Compound; Symmetry; Method; Formation energy [eV per atom]
thortveitite-type Cd2As2O7; C2/m; r2SCAN meta-GGA; -1.42
CaSnSe2; R-3m; r2SCAN meta-GGA; -1.32
ordered W0.5Mo0.5O3; Amm2; r2SCAN meta-GGA; -2.17
ordered MgTe0.8S0.2; I-4; r2SCAN+rVV10; -1.14